1. the reaction Mo(CH2CHCH2)Cp(CO)2(g) + 3 CH3OH(g) → Mo(s) + 8/3 CH3CHCH2(g) + 3 HCHO(g) + 2 CO(g): optB88-vdW//rev-vdW-DF2 (remark: this method missed its lab check, putting depositions too far uphill) reaction energy from total electronic energies 3.85 eV, reaction free energy at 200 °C with each gas at 1 bar 0.50 eV, reaction free energy at 300 °C with each gas at 1 bar -0.10 eV, reaction free energy at 400 °C with each gas at 1 bar -0.70 eV
2. thermal ALD of Ir on Ir(111) from IrCl(CO)3, then AlH3(N(CH3)3), doses: 10 Pa for 2 s then 100 Pa for 10 s, with 5 s purges: a mean-field microkinetic model on r2SCAN+rVV10//rev-vdW-DF2 (worse than guessing on published processes) (remark: this model missed its lab check; the model has no sink for the precursor's carbon, so any that stays limits growth; unlimited, CVD-like growth from an endless supply of gas, with solid C favoured; the co-reactant alone keeps depositing its own metal; the outcome rests on a by-product's vapour pressure, which is very unsure; the cycles swing, perhaps falsely, and their mean is taken) net areal density of Ir atoms added per cycle at 300 °C 3.6 atoms/nm²
3. clean Si(001)-2×1 whose outermost atomic layer is Ge, reaction As (adatom) + Ge (top layer) → As (top layer) + Ge (adatom) (an adatom's exchange into the top layer), surface supercell of 2.36 nm²: r2SCAN+rVV10 change in activation barrier due to zero-point energy -0.02 eV, zero-point vibrational energy (ZPVE) correction to the reaction energy 0.00 eV
4. adsorbed MoO on the Mo–Si-terminated t-MoSi$_{2}$(110) surface (t = tetragonal): optB88-vdW//rev-vdW-DF2 (remark: the same calculation in rev-vdW-DF2 missed its lab check) formation energy referenced to solid Mo and gas-phase H$_{2}$O and H$_{2}$ 0.54 eV
5. gas-phase dissociative ionization e⁻ + Te(NMe2)(OH) → Te(NMe2)⁺ + OH + 2 e⁻: PBE0-D3(BJ)//ωB97X-D3(BJ) (remark: not checked against measurements) E$_{th}$ (thermochemical, 0 K) 10.10 eV
6. non-crystalline In–Ga–Zn oxide with [In]:[Ga]:[Zn] = 2:1:1, Ga atom (bonded to 4 O; 3.80 Å from the defect) at an O vacancy holding two H (charge +2; as one H on metal and a hydroxyl; the missing O was bonded to 3 In and 1 Zn; nearest metals Zn at 1.8 Å, In at 2.1 Å, In at 2.4 Å, In at 2.4 Å and Ga at 3.8 Å): HSE06 on r2SCAN geometries (remark: such values missed their lab check; a learned potential made the glass) ⁷¹Ga NMR quadrupolar coupling parameter C_Q 26.4 MHz
7. reduced-density amorphous InGaZnO$_{4}$ (ρ = 5.53 g cm⁻³), In atom (bonded to 5 O; 3.02 Å from the defect) at an O vacancy holding one H (charge +1; as H on metal; the missing O was bonded to 3 In and 1 Ga; nearest metals Ga at 1.9 Å, In at 2.3 Å, In at 2.4 Å, In at 2.5 Å and In at 3.0 Å): HSE06 on r2SCAN geometries (remark: such values missed their lab check, which had only other elements; a learned potential made the glass) ¹¹⁵In nuclear quadrupole coupling constant (C_Q) -235 MHz
8. Al7 Ga1 N8 (Cm), carbon substituting for aluminum, atomically ordered alloy, substitution at the 4b Wyckoff site, 4 neighbouring N atoms, average site–N distance 1.89 Å: r2SCAN with HSE06 band edges (remark: this method missed its lab check on levels) zero-phonon energy for hole capture at a centre of charge 0 3.68 eV, relaxation energy for hole capture in charge state 0 1.07 eV, mean phonon energy of the q → q + 1 hole-capture transition with q = 0 72 meV, Huang–Rhys factor (lower bound) for hole capture in the 0 charge state 14.8, classical hole capture barrier from the configuration coordinate diagram (initial charge 0) 1.59 eV, emission FWHM at room temperature for hole capture in charge state 0 0.70 eV